With PBEsol, we obtain for the (110) tetragonal LaPtAs surface (space group I41md) (thickness t = 7.4 Å) a surface energy of 1.1 J/m².
Calculations on Zn substituting for Al (site 1 of 3) in Y2Au3Al4Sn (space group C222) (1 in 12) with r²SCAN yield a substitution energy of 0.7 eV.
Calculations on cubic UPtAu4 (space group F-43m) with r²SCAN yield a calculated band gap of 0.0 eV.
Calculations on Cl at the F position (Cl_F) (site 2 of 3) in cryolite-type Na3NiF6 (1/24 substitution) with BEEF-vdW (remark: doubtful: it includes the strain energy of another functional's geometry) yield a substitution energy of 2.2 eV.
Calculations on orthorhombic Nb6Mo5Rh (space group Immm) with PBEsol yield a density of states within about 0.4 eV of the Fermi level of 0.588 states/eV per atom, a shear modulus (Hill average) of 96.65 GPa, a Young's modulus (Hill average) of 254.8 GPa, a Poisson's ratio (Hill average) of 0.318, a longitudinal speed of sound in a polycrystal of 6.096 km/s and a transverse speed of sound in a polycrystal of 3.147 km/s.
With r²SCAN, we obtain for the (110) cubic MnPd2Sn surface (space group Fm-3m) (thickness t = 6.7 Å) a calculated band gap of 0.0 eV.
With HSE06, we obtain for Cd at the Ge position (Cd_Ge) in thortveitite-type In2Ge2O7 (1/6 substitution) a lattice constant a of 6.483 Å, a lattice constant b of 9.170 Å, a lattice constant c of 5.050 Å, a mean distance from the doped site to its 4 nearest neighbours of 2.114 Å and a change in volume per atom of 2.803 %.
Calculations on P at the Ge position (P_Ge) (next to 4 Si) in tetragonal ordered Sn0.25Si0.25Ge0.5 (space group P-4m2) (1/16 substitution) with HSE06 yield a calculated widest gap near the Fermi level of 0.206 eV and a calculated gap between filled and empty levels of 0.000 eV.
Calculations on a neutral Ge vacancy (site 4 of 5) in Ge5Se2Te3 (space group Cm) (30-atom cell) with WC yield a calculated widest gap near the Fermi level of 0.544 eV and a calculated gap between filled and empty levels of 0.000 eV.
Calculations on Mo at the Nb position (Mo_Nb) in MAX-phase Nb2GaC (1/16 substitution) with r²SCAN yield a density of states within about 0.4 eV of the Fermi level of 0.392 states/eV per atom.
With MACE-MPA-0 (machine-learned potential), we obtain for TaNb5Ru6 (space group Immm) a volume of 16 Å³ per atom.
With PBEsol, we obtain for the (110) surface of WMn2Ga (space group Fm-3m) (4.1 Å film) a density of states within about 0.2 eV of the Fermi level of 0.941 states/eV per atom, a spin polarisation near the Fermi level of -9.14 % and a largest spin moment on one atom of 1.839 μB.